Calculated properties

In2AuAgTe4 (P-42m) | HSE06 hybrid DFT | calculated minimum direct energy gap: 1.21 eV